Computed values

Compound, System, Theory, Remark, Result
insertion reaction Ga(CH₃)₃ + SiF₂ → Ga(SiF₂CH₃)(CH₃)₂ in the gas phase, -, ωB97M-V//ωB97X-D3(BJ), -, ΔH_r(T = 298 K) -144.6 kJ mol⁻¹; Gibbs free energy of reaction at 100 °C and 1 bar -92.1 kJ mol⁻¹; Gibbs free energy of reaction at 200 °C and 1 bar -77.5 kJ mol⁻¹; Gibbs free energy of reaction at 300 °C and 1 bar -63.1 kJ mol⁻¹; Gibbs free energy of reaction at 400 °C and 1 bar -48.9 kJ mol⁻¹
gas-phase reaction Nb(N(CH3)2)5 → NbH(N(CH3)2)4 + CH3NCH2, -, r2SCAN+rVV10//PBE0-D3(BJ), not checked against measurements, ΔH_r(T = 298 K) 167.8 kJ mol⁻¹
homogeneous gas reaction InCl₃ + CH₃ → InCl₂ + CH₃Cl (abstraction route), -, PW6B95-D3(BJ)//ωB97X-D3(BJ), -, ΔH_r(T = 298 K) -4.4 kJ mol⁻¹
MoF₅ + Zn(C₂H₅)₂ → Mo(C₂H₅)F₄ + Zn(C₂H₅)F (gas-phase ligand exchange), -, PW6B95-D3(BJ)//ωB97X-D3(BJ), not checked against measurements, ΔH_r(T = 298 K) -54.4 kJ mol⁻¹
bimolecular gas-phase addition step H₂ + MoOCl₃ → MoH(OH)Cl₃, -, CCSD(T)//ωB97X-D3(BJ), not checked against measurements, ΔH_r(T = 298 K) 82.7 kJ mol⁻¹
the gas-phase reaction In(iPr-fmd)3 + NH3 → In(NH2)(iPr-fmd)2 + HiPr-fmd, "iPr-fmd: N,N'-diisopropylformamidinato", PBE0-D3(BJ), not checked against measurements, 298 K reaction enthalpy 78.8 kJ mol⁻¹; reaction entropy at 298 K and 1 bar 95 J/(mol K)
the gas-phase reaction Ni(acac)2 → Ni(acac) + acac, acac: acetylacetonate, PBE0-D3(BJ), not checked against measurements; a ground state's spin is unsure, ΔH_r(T = 298 K) 360.3 kJ mol⁻¹; reaction entropy at 298 K and 1 bar 229 J/(mol K)
gas-phase reaction Sn(tBu)(NMe2)3 + NH3 → Sn(NH2)(NMe2)3 + isobutane, -, PBE0-D3(BJ), not checked against measurements, 298 K reaction enthalpy -23.1 kJ mol⁻¹; reaction entropy at 298 K and 1 bar 27 J/(mol K)
gas-phase ligand exchange Ir(MeCp)(chd) + AlH3 → IrH(chd) + AlH2(MeCp), "chd: 1,3-cyclohexadiene", r2SCAN-D4//ωB97X-D3(BJ), not checked against measurements, ΔH_r(T = 298 K) 139.6 kJ mol⁻¹
gas-phase reaction RhCl(CO)2 → Rh(CO)2 + Cl, -, CCSD(T)//PBE0-D3(BJ), not checked against measurements, ΔH_r(T = 298 K) 363.0 kJ mol⁻¹
the gas-phase protolysis Pt(CH2CHCH2)2 + HCl → Pt(CH2CHCH2)Cl + CH3CHCH2, -, ωB97M-V//ωB97X-D3(BJ), this method missed its lab check on transition metals' reaction enthalpies, ΔH_r(T = 298 K) -17.9 kJ mol⁻¹; Gibbs free energy of reaction at 100 °C and 1 bar -38.2 kJ mol⁻¹; Gibbs free energy of reaction at 200 °C and 1 bar -43.0 kJ mol⁻¹; Gibbs free energy of reaction at 300 °C and 1 bar -47.4 kJ mol⁻¹; Gibbs free energy of reaction at 400 °C and 1 bar -51.6 kJ mol⁻¹
gas-phase reaction Si(OiPr)4 + H2O → Si(OH)(OiPr)3 + iPrOH, -, r2SCAN-D4//PBE0-D3(BJ), not checked against measurements, 298 K reaction enthalpy 6.9 kJ mol⁻¹
oxidative addition Ir(acac)(CO) (g) + Si₂H₆ (g) → Ir(SiH₃)₂(acac)(CO) (g), acac: acetylacetonate, PW6B95-D3(BJ)//ωB97X-D3(BJ), the same calculation in ωB97M-V missed its lab check on transition metals' reaction enthalpies, ΔH_r(T = 298 K) -282.8 kJ mol⁻¹
gas-phase reaction AsH2(NHMe) → AsH + MeNH2, -, CCSD(T)//PBE0-D3(BJ), not checked against measurements, 298 K reaction enthalpy 120.7 kJ mol⁻¹
the gas-phase reaction AlHMe2 → AlMe + CH4, -, ωB97M-V//PBE0-D3(BJ), not checked against measurements, "298 K reaction enthalpy 100.4 kJ mol⁻¹; ΔG (298 K, 1 bar) 68 kJ mol⁻¹; ΔG (500 K, 1 bar) 44 kJ mol⁻¹; ΔG (700 K, 1 bar) 21 kJ mol⁻¹"
gas-phase reaction Mo(CO)5 + Si(OH)2(OSiH3)2 → MoH(OSi(OH)(OSiH3)2)(CO)5, second reactant: a molecular model of a geminal silanol; surface modeled: silica, ωB97M-V//ωB97X-D3(BJ), not checked against measurements, ΔH_r(T = 298 K) -37.1 kJ mol⁻¹; Gibbs free energy of reaction at 100 °C and 1 bar 36.2 kJ mol⁻¹; Gibbs free energy of reaction at 200 °C and 1 bar 56.5 kJ mol⁻¹; Gibbs free energy of reaction at 300 °C and 1 bar 76.7 kJ mol⁻¹; Gibbs free energy of reaction at 400 °C and 1 bar 96.7 kJ mol⁻¹
gas-phase reaction SiHMe(OEt)2 + HF → SiHF(OEt)2 + CH4, -, ωB97M(2)//PBE0-D3(BJ), -, 298 K reaction enthalpy -153.4 kJ mol⁻¹
gas-phase reaction SiH3CH3 → SiHCH3 + H2, -, rev-vdW-DF2//PBE0-D3(BJ), not checked against measurements, ΔH_r(T = 298 K) 223.7 kJ mol⁻¹
WBr₅ + Si₂H₆ → WHBr₄ + SiH₃SiH₂Br (gas-phase ligand exchange), -, PBE0-D3(BJ)//ωB97X-D3(BJ), not checked against measurements; strong spin-orbit coupling is left out, ΔH_r(T = 298 K) -8.2 kJ mol⁻¹
gas-phase reaction Sc(iBu)3 → ScH(iBu)2 + Me2C=CH2, -, r2SCAN-D4//PBE0-D3(BJ), not checked against measurements, 298 K reaction enthalpy 106.7 kJ mol⁻¹
the gas-phase abstraction SiH3N(CH3)2 + Cl → SiH3N(CH2)(CH3) + HCl, -, ωB97M-V//ωB97X-D3(BJ), -, ΔH_r(T = 298 K) -49.9 kJ mol⁻¹; Gibbs free energy of reaction at 100 °C and 1 bar -62.5 kJ mol⁻¹; Gibbs free energy of reaction at 200 °C and 1 bar -66.1 kJ mol⁻¹; Gibbs free energy of reaction at 300 °C and 1 bar -69.9 kJ mol⁻¹; Gibbs free energy of reaction at 400 °C and 1 bar -73.7 kJ mol⁻¹
protonolysis reaction MoO₂Cl₂(g) + HI(g) → MoO₂ClI(g) + HCl(g), -, r2SCAN-D4//ωB97X-D3(BJ), the same calculation in ωB97M-V missed its lab check on transition metals' reaction enthalpies, ΔH_r(T = 298 K) 1.1 kJ mol⁻¹
gas-phase conversion of SiH(CH₃)₃ to CH₃SiH(CH₃)SiH₃ via silylation by Si₂H₆ with release of SiH₃CH₃, -, PW6B95-D3(BJ)//ωB97X-D3(BJ), not checked against measurements, ΔH_r(T = 298 K) 6.0 kJ mol⁻¹
gas-phase reaction In(NEt2)3 + H2S → In(NEt2)2(SH) + HNEt2, -, ωB97M-V//PBE0-D3(BJ), not checked against measurements, "298 K reaction enthalpy -83.1 kJ mol⁻¹; ΔG (298 K, 1 bar) -94 kJ mol⁻¹; ΔG (500 K, 1 bar) -103 kJ mol⁻¹; ΔG (700 K, 1 bar) -112 kJ mol⁻¹"
gas-phase reaction InI3 + HF → InFI2 + HI, -, CCSD(T)//PBE0-D3(BJ), not checked against measurements, 298 K reaction enthalpy 88.7 kJ mol⁻¹
gas-phase reaction Al(CH3CH(CH2)CH3)Br2 → Al(CH3CHCH2)Br2 + CH3, -, ωB97M(2)//PBE0-D3(BJ), not checked against measurements, ΔH_r(T = 298 K) 338.3 kJ mol⁻¹
gas-phase reaction CH3CH(CH3)NHCCH → CH3CHNHCCH + CH3, -, ωB97M-V//PBE0-D3(BJ), not checked against measurements, ΔH_r(T = 298 K) 350.9 kJ mol⁻¹
gas-phase reaction Al(CH3CH(CH3)O)I2 → Al(CH3)I2 + CH3CHO, -, rev-vdW-DF2//PBE0-D3(BJ), not checked against measurements, ΔH_r(T = 298 K) 152.2 kJ mol⁻¹
gas-phase reaction HCOOH → HCO + OH, -, optB88-vdW//PBE0-D3(BJ), not checked against measurements, ΔH_r(T = 298 K) 454.0 kJ mol⁻¹
gas-phase reaction ZrCl3(OiPr) → ZrHCl3 + Me2CO, -, ωB97M-V//PBE0-D3(BJ), not checked against measurements, "298 K reaction enthalpy 255.6 kJ mol⁻¹; ΔG (298 K, 1 bar) 207 kJ mol⁻¹; ΔG (500 K, 1 bar) 173 kJ mol⁻¹; ΔG (700 K, 1 bar) 138 kJ mol⁻¹"
the gas-phase reaction HfCl4 + Si(NH2)3 → HfCl3 + SiCl(NH2)3, "second reactant: a molecular model of a K centre, which is a threefold Si with an unpaired electron; surface modeled: silicon nitride", PW6B95-D3(BJ)//ωB97X-D3(BJ), "not checked against measurements; the pair has a much lower bound form, so the molecule may stay on the site instead; strong spin-orbit coupling is left out", ΔH_r(T = 298 K) 3.8 kJ mol⁻¹
gas-phase reaction Hf(CH3)2Cp2 + Si(OH)(OSiH3)3 → Hf(CH3)Cp2(OH) + Si(CH3)(OSiH3)3, second reactant: a molecular model of a lone silanol; surface modeled: silica, ωB97M-V//ωB97X-D3(BJ), not checked against measurements, ΔH_r(T = 298 K) -51.9 kJ mol⁻¹; Gibbs free energy of reaction at 100 °C and 1 bar -45.5 kJ mol⁻¹; Gibbs free energy of reaction at 200 °C and 1 bar -44.3 kJ mol⁻¹; Gibbs free energy of reaction at 300 °C and 1 bar -43.2 kJ mol⁻¹; Gibbs free energy of reaction at 400 °C and 1 bar -42.2 kJ mol⁻¹